First-principles data

cluster of 6 antimony atoms on the tungsten (110) surface with half a monolayer of oxygen ordered (2×1) in threefold hollow sites, lowest-lying isomer found, unreacted with the support by r²SCAN+rVV10 (remark: this method missed its lab check; a larger cell may hold a lower, longer shape; the flat form isn't level) -> fragmentation energy into adsorbed clusters of 4 and 2 atoms -0.12 eV
Al_6 cluster supported on bare rutile TiO₂(110), lowest-lying isomer found, unreacted with the support by r²SCAN+rVV10 (remark: this method missed its lab check; a much lower form counts as reacted only by a slightly stretched bond; includes a change of depth between the clusters; rests on an intact structure that is metastable against reacting with the surface; depends on the slab's thickness) -> fragmentation energy into adsorbed clusters of 4 and 2 atoms -5.48 eV, fragmentation energy into adsorbed clusters of 3 and 3 atoms -5.39 eV
a 6-atom Ti cluster on Si(111), with one CH3 on each top Si atom, lowest form found, unreacted with the surface by r²SCAN+rVV10 (remark: this method missed its lab check; may include a change of the surface itself; includes a change of depth between the clusters; rests on an intact structure that is metastable against reacting with the surface) -> fragmentation energy into adsorbed clusters of 4 and 2 atoms 3.23 eV
RuAl(110)-supported Mn_6 cluster (bare support), lowest-lying isomer found, unreacted with the support by PBEsol (remark: the same calculation in r2SCAN+rVV10 missed its lab check; a larger cell may hold a lower, longer shape) -> fragmentation energy into adsorbed clusters of 4 and 2 atoms 0.61 eV
a 6-atom Re cluster on a free monolayer of MoS2, with one top S in 16 missing, lowest form found, unreacted with the surface by HSE06+D3(BJ)//r²SCAN+rVV10 (remark: the same calculation in r2SCAN+rVV10 missed its lab check; each separated part has a vacancy of its own; rests on an intact structure that is metastable against reacting with the surface) -> fragmentation energy into adsorbed clusters of 4 and 2 atoms 1.41 eV